First-principles data

Ge7S2SeTe4 (R3m) (+1.6% biaxial strain in the (0001) plane, other dimensions held) was studied in r²SCAN, where its direction-averaged hole mass m_h (harmonic mean) equals 0.349 mₑ, its E(ε) − E(0) equals 4.383 meV per atom and its mean biaxial stress (tension positive) equals 1.815 GPa.

HfAuMn (I4mm) (on the lattice of HfPdMn) was studied in TM, where its mean density of states in a window of roughly ±0.4 eV centred on E_F equals 0.688 states/eV per atom and its largest local spin magnetic moment μ_spin equals 3.130 Bohr magnetons.

trigonal ReSTe₃Ti (P3m1) was studied in DFT-LDA, where its formation energy from the elements equals -0.35 eV per atom.

Within r²SCAN, trigonal C₂Si₂Ta₃Ti (P3m1) is found to have an incompressibility of 216 GPa.